Calculations on rhombohedral Al<sub>5</sub>N<sub>2</sub>P<sub>3</sub> (R3m) (fixed Ga<sub>5</sub>N<sub>2</sub>P<sub>3</sub> cell) with HSE06 yield a computed E<sub>g</sub> of 0.80 eV.
With r2SCAN, we obtain for orthorhombic ScRhAgAu (Pmmm) a computed E<sub>g</sub> of 0.00 eV.
Calculations on TeS2 (R-3m) (+1.2% uniaxial strain along [11-20]) with HSEsol yield a computed E<sub>g</sub> of 0.63 eV.
Calculations on monoclinic Li<sub>2</sub>CdSiSe<sub>3</sub>Te (Cm) with WC yield a computed E<sub>g</sub> of 1.36 eV.
Experiment gives unstrained ZnS0.5Te0.5 (alloy) a band gap of 2.36 eV. Calculations on rhombohedral Zn<sub>2</sub>STe (R3m) ((10-10) in-plane biaxial strain of +3%) with HSE06 yield a computed E<sub>g</sub> of 0.94 eV.
Experimentally, unstrained Sb2Te3 (tetradymite, R-3m) has a band gap of 0.3 eV (298 K). Calculations on tellurantimony (Sb<sub>2</sub>Te<sub>3</sub>) (-0.8% strain applied along the [1-100] axis) with r2SCAN0+SOC yield a computed E<sub>g</sub> of 0.51 eV.
With PBEsol, we obtain for cubic TiMn<sub>2</sub>Ga (Fm-3m) ((001) in-plane biaxial strain of -1.2%) a computed E<sub>g</sub> of 0.00 eV.
With LDA, we obtain for rhombohedral SrAu<sub>2</sub>Al (R-3m) (fixed SrPt<sub>2</sub>Al cell) a computed E<sub>g</sub> of 0.00 eV.
With HSE06, we obtain for cubic Rb<sub>2</sub>AuBr (Fm-3m) a computed E<sub>g</sub> of 3.76 eV.
With evGW0@r2SCAN, we obtain for triclinic BeZnGe<sub>2</sub>Sb<sub>3</sub>P (P1) (fixed BeZnSi<sub>2</sub>Sb<sub>3</sub>P cell) a computed E<sub>g</sub> of 0.74 eV.
With r2SCAN, we obtain for monoclinic Sn<sub>2</sub>PbSiO<sub>8</sub> (C2/m) (remark: doubtful: two programs disagree under PBEsol) a computed E<sub>g</sub> of 0.88 eV.
With HSE06, we obtain for trigonal NaLiSnF<sub>6</sub> (P312) (fixed NaLiTiF<sub>6</sub> cell) a computed E<sub>g</sub> of 7.91 eV.
When BeSe (F-43m) is measured, the band gap is 4.3 eV (adamantine, 300 K). Calculations on zinc-blende BeSe with DD-RSH-CAM yield a computed E<sub>g</sub> of 3.93 eV.
Calculations on hexagonal Mg<sub>3</sub>ZnO<sub>4</sub> (P-6m2) ([11-20] axis strained by +3%, remaining dimensions unchanged) with WC yield a computed E<sub>g</sub> of 2.21 eV.
Calculations on tetragonal Ti<sub>2</sub>Ru<sub>3</sub> (I4/mmm) with r2SCAN-L yield a computed E<sub>g</sub> of 0.00 eV.
With HSE06, we obtain for rhombohedral Zn<sub>4</sub>HgTe<sub>5</sub> (R3m) (fixed Cd<sub>4</sub>HgTe<sub>5</sub> cell) a computed E<sub>g</sub> of 0.72 eV.